CdI2-type hafnium disulfide, cobalt substituting for hafnium (Co_Hf) | HSE06 | distance from the Co atom to its nearest neighbour, S (charge 0) 2.36 Å | displacement of the Co atom from the lattice site (charge 0) 0.00 Å | distance from the Co atom to its nearest neighbour, S (charge -1) 2.36 Å | displacement of the Co atom from the lattice site (charge -1) 0.00 Å | distance from the Co atom to its nearest neighbour, S (charge -2) 2.53 Å | displacement of the Co atom from the lattice site (charge -2) 0.00 Å
amorphous oxide of Ga and Zn in the atomic ratio 1:2, Ga atom (bonded to 5 O; 3.61 Å from the defect) at interstitial H (charge -1; as a hydroxyl; nearest metals Zn at 2.4 Å, Zn at 2.6 Å, Zn at 2.6 Å, Zn at 2.6 Å and Zn at 2.7 Å) | HSE06 on r2SCAN geometries (remark: such values missed their lab check; a learned potential made the glass; metals trap two of the electrons, and in HSE06 such forms are almost never as stable as charge +1; includes a lasting rearrangement of the glass) | quadrupole coupling C_Q of ⁷¹Ga -7.9 MHz
bare (110) face of NiAl, C atom (bonded to H, 2 C and Mg; one of 5 alike) of adsorbed MgCp2 (with a ligand detached from its metal), adsorbed at an areal density of 1.08/nm² | RPBE ΔSCF on r2SCAN+rVV10 geometries (remark: its lab check passed, but had no case like this; partly dissociated, with a bond stretched by over 18%) | core-level C 1s binding energy (from the Fermi level, calibrated to one measured line) 284.20 eV
nitrogen on the oxygen site near the interface of a-SiO2 on a-InGaZnO4, a-InGaZnO4 side of interface 2, d = 6.3 Å | TASK (remark: one site in one model; a metastable level in HSE06; the glass itself may hold the carrier; includes a wider rearrangement of the stack; the same calculation in HSE06 missed its lab check) | transition level above valence band of amorphous InGaZnO4 (+2/+1) 1.59 eV